First-principles data

compound; symmetry; method; E_f [eV atom⁻¹]
(As4S6)(S8)3; P1; r²SCAN+D4; -0.02